the gas-phase oxidative addition Ru(chd)(CO)2 + HCl → RuH(chd)Cl(CO)2, chd: 1,3-cyclohexadiene
functional: ωB97M-V//ωB97X-D3(BJ)
remark: this method missed its lab check on activation energies; part of the path wasn't followed, so the barrier may be higher; a lower saddle may exist
TS enthalpy at 298 K relative to separated reactants (singlet pathway, step 2 of 2): -25.0 kJ/mol

NiSi2 (space group Fm-3m), off-center Cl on Si's site
functional: RPBE + defect scattering theory
remark: not checked against measurements; the real crystal may never be dilute in its defects
dρ_0/dc (c → 0): 22.3 μΩ cm per at.%

a free-standing (111) film of 5 cation layers cut from polar orthorhombic (Pca21) HfO2, polar axis c, with 1 × (F⁻ added on the positive face and H⁺ added on the negative face) per 45 Å² cell
functional: r2SCAN+rVV10
remark: not checked against measurements
average bond length in cation layer 1 from the positive polar surface: 2.112 Å
average bond length in cation layer 2 from the positive polar surface: 2.130 Å
average bond length in cation layer 3 from the positive polar surface: 2.131 Å
average bond length in cation layer 4 from the positive polar surface: 2.130 Å
average bond length in cation layer 5 from the positive polar surface: 2.109 Å

unsupported 6-cation-layer ZrO$_{2}$ (100) slab cleaved from the antipolar Pbca phase, 1 adsorbed H$_{2}$O per face per 27 Å² surface unit cell, indices based on a 10.1 × 5.3 × 5.1 Å unit cell
functional: one-shot HSE06 on r2SCAN+rVV10 orbitals and geometries
remark: not checked against measurements; sensitive to the arrangement of H; the k-mesh can miss a band edge
ionization energy averaged over both surfaces: 7.63 eV
EA (average of both surfaces): 2.11 eV
computed band gap (counting any surface states): 5.52 eV

amorphous phase of Ti$_{54}$B$_{36}$N$_{10}$, liquid-quenched, without atomic vibrations
functional: LDA + Kubo-Greenwood on PBEsol geometries
remark: the same calculation in r2SCAN missed its lab check on glasses; some light atoms bonded to each other; a learned potential made the glass
resistivity at 0 K: 205 uOhm cm

H-passivated Si$_{0.75}$Ge$_{0.25}$(001)-2×1, except at the reaction site, pseudomorphic to Si with −1.0% in-plane strain, reaction Cl* + H* → HCl(g) (recombinative desorption) at the two atoms of one dimer (Ge-Cl and Ge-H), 2.36 nm² slab cell
functional: HSE06-D3(BJ)//r2SCAN+rVV10
remark: r2SCAN+rVV10 missed its lab check on barriers; one random arrangement of the alloy
E$_{act}$: 1.84 eV
reverse activation energy from the adsorbed products: 0.03 eV
overall reaction barrier, maximum energy rise from any state to a subsequent state, including product desorption: 2.15 eV

silicon at the Σ5 (310)[001] symmetric tilt grain boundary in fcc iridium, one segregated atom for every 0.94 nm² of boundary
functional: DFT-r2SCAN
remark: only its sign was checked against measurements
effect of solute on work of separation, per solute atom, Rice-Wang (positive = cohesion-enhancing, negative = embrittling), ground-state solute site on either fracture surface: -1.16 eV
change in the Griffith work of interfacial separation due to the solute (most stable site on either fracture surface): -0.20 J m⁻²

In-Ga-Zn oxide (amorphous, 5:1:3 metal atomic ratio), In atom (bonded to 5 O; 3.80 Å from the defect) at interstitial H (charge -1; as H on metal; nearest metals In at 2.0 Å, In at 2.1 Å, In at 2.3 Å, Zn at 2.8 Å and Ga at 3.4 Å)
functional: DFT-r2SCAN
remark: such values missed their lab check, which had only other elements; a learned potential made the glass; usually not the lowest form at this charge
¹¹⁵In NQCC (C_Q): -158 MHz
EFG asymmetry parameter η: 0.64